r2SCAN predicts that Au3Fe4NaO12 (Cc) has a heat of formation of -1.04 eV atom⁻¹. PBE gives Rb4SiS4 (P-421c) a heat of formation of -1.11 eV atom⁻¹. r2SCAN predicts that CuNi3Li2Si2 (P-4m2) has a heat of formation of -0.40 eV atom⁻¹. r2SCAN gives UPtO4 (P2_1/c) a heat of formation of -2.26 eV atom⁻¹. HSEsol predicts that LiSrMg3Bi3 (R3m) has a heat of formation of -0.66 eV atom⁻¹. r2SCAN predicts that MnCuAsS (Cmcm) has a heat of formation of -0.36 eV atom⁻¹. r2SCAN+U gives FeCoBa2O6 (C2/m) a heat of formation of -2.03 eV atom⁻¹. r2SCAN gives ScRu2P2 (I4/mmm) a heat of formation of -1.04 eV atom⁻¹. r2SCAN+rVV10 predicts that LiI (Cmcm) has a heat of formation of -1.31 eV atom⁻¹. Measurements on LiI (NaCl type, Fm-3m) find a formation enthalpy of -64.6 kcal/mol (298 K). PBE predicts that Re2Ti (I4/mmm) has a heat of formation of -0.33 eV atom⁻¹. PBE predicts that U2CsTe6 (Immm) has a heat of formation of -0.72 eV atom⁻¹. r2SCAN gives GaCu3Tl2Se4 (P4_2/mcm) a heat of formation of -0.39 eV atom⁻¹. HSEsol gives Sb2SeS2 (Pnma) a heat of formation of -0.28 eV atom⁻¹. r2SCAN gives MgS2O6 (P2_1/c) a heat of formation of -1.77 eV atom⁻¹. r2SCAN+rVV10 gives ScMn2RbS4 (Cmme) a heat of formation of -1.31 eV atom⁻¹. PBE gives Ti2CoCu3Al2 (Pn-3m) a heat of formation of -0.36 eV atom⁻¹. r2SCAN+D4 gives GeAs (Fm-3m) a heat of formation of 0.13 eV atom⁻¹. r2SCAN gives cotunnite-type MgH2 a heat of formation of -0.17 eV atom⁻¹. In experiments on MgH2 (rutile, P42/mnm), the formation enthalpy is -75.3 kJ/mol. r2SCAN+rVV10 predicts that VLiBr3 (R32) has a heat of formation of -1.43 eV atom⁻¹. r2SCAN predicts that PrMnCo4 (P-6m2) has a heat of formation of -0.03 eV atom⁻¹. PBE gives AlLiRb2F6 (R-3m) (non-spin-polarized) a heat of formation of -3.17 eV atom⁻¹. r2SCAN gives NiNaRbO3 (C2/c) a heat of formation of -1.26 eV atom⁻¹. r2SCAN+U predicts that LaNiO3 (Pnma) has a heat of formation of -2.48 eV atom⁻¹. r2SCAN predicts that LuLiNa2I6 (C2) has a heat of formation of -1.48 eV atom⁻¹. r2SCAN predicts that FeCaAs2 (P-1) has a heat of formation of -0.73 eV atom⁻¹. r2SCAN gives Al9O3N7 (R3m) a heat of formation of -1.94 eV atom⁻¹. r2SCAN predicts that CuAu7 (Im-3m) has a heat of formation of 0.04 eV atom⁻¹. r2SCAN predicts that FeCoBO4 (Pnma) has a heat of formation of -1.87 eV atom⁻¹. r2SCAN+U gives La2TeF4 (R-3m) a heat of formation of -3.92 eV atom⁻¹. r2SCAN predicts that RbMgPt4 (Cmmm) has a heat of formation of -0.31 eV atom⁻¹. r2SCAN gives tetragonal AgO a heat of formation of -0.15 eV atom⁻¹. In experiments on Ag2O2 (P21/c), the formation enthalpy is -5.8 kcal/mol (298 K). r2SCAN gives Sn2Ni2Ba (P4/nmm) (non-spin-polarized) a heat of formation of -0.36 eV atom⁻¹.